DFT results

According to hybrid DFT (HSE06), a (110)-oriented surface of Ba₂ZnIn (Fm-3m) (thickness t = 5.8 Å) has a density of states within about 0.2 eV of the Fermi level of 1.035 states/eV per atom.

According to v2-sregTM, a (110)-oriented surface of TaW₄Ir₅ (P4/mmm) (thickness t = 7.8 Å) has a density of states within about 0.2 eV of the Fermi level of 0.941 states/eV per atom.

According to DFT (PBEsol), a (100)-oriented surface of Ca₂Ir₂In (P4/mbm) (thickness t = 6.9 Å) has a density of states within about 0.2 eV of the Fermi level of 0.699 states/eV per atom.

At the DFT (PBEsol) level, a (10-10)-oriented surface of Zr₆PdSe₂ (P-62m) (thickness t = 19.3 Å) shows a density of states within about 0.2 eV of the Fermi level of 0.876 states/eV per atom.

According to HSEsol, a (100)-oriented surface of RbO₂F₂ (C2/m) (thickness t = 10.0 Å) has a density of states within about 0.2 eV of the Fermi level of 0.489 states/eV per atom.

At the DFT (r2SCAN) level, the (11-20) surface of Hf4SbAsP2 (P-6m2) (7.4 Å film) shows a density of states within about 0.2 eV of the Fermi level of 0.560 states/eV per atom.

At the rev-vdW-DF2 level, a (100)-oriented surface of Mg₂Ru₂Sn (P4/mbm) (thickness t = 9.9 Å) shows a density of states within about 0.2 eV of the Fermi level of 0.939 states/eV per atom.

At the DFT (r2SCAN) level, a (101) film of YNi₂Cu₄ (slab thickness of about 8 Å, surface indexed in the ordered cell) shows a density of states within about 0.2 eV of the Fermi level of 0.606 states/eV per atom.